GaN, Ge on the Ga site neighboring Fe on the Ga site (Ge_Ga–Fe_Ga), charge +1, spin 5/2, about Cs symmetry, nucleus: Ga with 4 N at 1.94 to 1.95 Å, 3.19 Å from the atom with the most spin, mean of 2 alike
functional: r²SCAN on HSE06 geometries
quadrupole coupling eQVzz/h of ⁶⁹Ga: -2.70 MHz
net spin on the atom (in its Voronoi cell): 0.011 electrons